Simulation summary

| formula | space group | theory | mean atomic volume [Å3/atom] |
|---|---|---|---|
| Y2PdAgGa4 | Amm2 | r2SCAN meta-GGA | 19 |
| Tl2SnTeS5 | Cmc21 | r²SCAN+rVV10 | 27 |
| Mg5AlSn4 | P4/mmm | r2SCAN meta-GGA | 23 |
| C12H8Cl2N4Ni | P21/c | r²SCAN+rVV10 | 12 |
| Ni3(P2O7)2 | P1 | r²SCAN+U | 11 |
| Fr2LiPuBr6 | Fm-3m | r²SCAN+U | 36 |
| CaYZnAl | F-43m | r2SCAN meta-GGA | 24 |
| YZr3F15 | P-1 | r2SCAN meta-GGA | 13 |
| CaP | P-62m | r2SCAN meta-GGA | 24 |
| Mn(OH)Br | P63mc | r²SCAN+U+rVV10 | 15 |
| TiCuSiAs | P4/nmm | r2SCAN meta-GGA | 15 |
| NiMnSnTe3 | Cmcm | r²SCAN+rVV10 | 25 |